First-principles data

MnGaGe (P4/nmm), +2.4% biaxial strain in the (001) plane / WC / calculated bandgap energy 0.00 eV